First-principles data

* K3Sr2PtO6 in C2/m: DFT (r2SCAN) E above hull 29 meV atom⁻¹, cohesive energy E$_{c}$ 4.19 eV atom⁻¹, calculated density 4.99 g/cm^3, formation enthalpy with spin-orbit coupling -1.804 eV atom⁻¹
* monoclinic MnGaAm$_{2}$O$_{6}$ (manganese gallium americium oxide) in P2$_{1}$/c: r2SCAN+U Mn-site μ$_{spin}$ magnitude (incl. SOC) 3.29 μ_B, Am-site μ$_{spin}$ magnitude (incl. SOC) 5.24 μ_B, spin contribution to the total magnetic moment with SOC 7.69 μB per formula unit